1. Si2CN4 (space group No. 41), substitutional Au impurity at the Si site: r2SCAN (remark: this charge state isn't settled) minimum Au–N interatomic distance in charge state -2 2.03 Å, displacement of Au from the lattice site in charge state -2 0.76 Å, minimum Au–N interatomic distance in charge state -3 2.06 Å, displacement of Au from the lattice site in charge state -3 1.11 Å
2. Al3YN4 (space group No. 8), interstitial Au, atomically ordered alloy: r2SCAN (remark: the guest may have taken a host atom's site; this charge state isn't settled) minimum Au–N interatomic distance in charge state -2 2.42 Å, minimum Au–N interatomic distance in charge state -3 2.45 Å